cadmium monoxide (I4/m), uniaxial strain ∥ [100]: +3.6%, transverse dimensions constant
functional: PBEsol
E_strained − E_unstrained: 8.553 meV atom⁻¹
uniaxial stress (tension positive): 3.982 GPa

Al3Cu2 (P-3m1), uniaxial strain ∥ [11-20]: +2%, transverse dimensions constant
functional: PET-MAD-S 1.6 (machine-learned potential)
E_strained − E_unstrained: 3.415 meV atom⁻¹
uniaxial stress (tension positive): 3.661 GPa

aluminium thiophosphate (I-4), biaxial ε∥ = +1.5%, (001) plane
functional: OFR2
E_strained − E_unstrained: 0.496 meV atom⁻¹
average in-plane stress (σxx + σyy)/2 (tensile > 0): 0.319 GPa

Al5GaPAs5 (P3m1), (0001) in-plane biaxial strain of +2.4%, no out-of-plane cell relaxation
functional: GFN1-xTB (tight binding)
E_strained − E_unstrained: 11.80 meV atom⁻¹
average in-plane stress (σxx + σyy)/2 (tensile > 0): 3.371 GPa

InSnSb (P3m1), +1.5% uniaxial strain along [0001]
functional: rev-vdW-DF2
remark: doubtful
E_strained − E_unstrained: 0.803 meV atom⁻¹

Al3GaN3P (Amm2), -1% strain applied along the [010] axis
functional: mBEEF
E_strained − E_unstrained: 1.016 meV atom⁻¹
uniaxial stress (tension positive): -2.399 GPa

caesium zirconium chloride (P-3m1), +1% strain applied along the [1-100] axis
functional: PBEsol
E_strained − E_unstrained: 0.220 meV atom⁻¹
uniaxial stress (tension positive): 0.231 GPa

PbZrCaSrO6 (R3), -0.8% strain applied along the [1-100] axis
functional: MACE-MPA-0 (machine-learned potential)
E_strained − E_unstrained: 0.456 meV atom⁻¹
uniaxial stress (tension positive): -1.249 GPa